Computed values

compound & space group & case & theory & remark & result \\
\hline
ordered Mg0.5Zn0.5S0.625Se0.375 & P3m1 & neutral Se-site vacancy (site 3 of 3), simulation box of 48 atoms & HSE06 & - & computed largest eigenvalue gap in the neighborhood of the Fermi level 2.325 eV; computed highest occupied to lowest unoccupied eigenvalue gap 2.325 eV \\
ordered In0.5Al0.5Cl3 & - & Cl-site Se in a sheet, 1 out of 24 & TM & doubtful & valence band maximum below the vacuum level 7.33 eV \\